First-principles data

With r²SCAN+D4, we obtain for tetragonal Cd<sub>2</sub>ZnS<sub>2</sub>Se(100) (space group I-4m2, #119) (6.1 Å film) (remark: doubtful: it includes the strain energy of another functional's geometry) a surface energy of 0.55 J/m².